First-principles data

TiNb2Pt (space group P42/mmc) by DFT-PBEsol (remark: without LO-TO splitting) → highest phonon wavenumber at q = 0 (without LO–TO splitting) 338 cm-1
MgCd2Zn3Se6 (space group No. 156) by DSH → calculated band gap 2.47 eV
RuPd2NiGe2 (space group No. 115), +1.5% uniaxial strain along [001], other dimensions held by PET-OMat-S (machine-learned potential) → lowest optical phonon frequency at Γ (imaginary shown as negative) 64.82 cm-1
Pd4Se (space group P-421c) by OFR2 → cell volume per atom 15.5 Å3/atom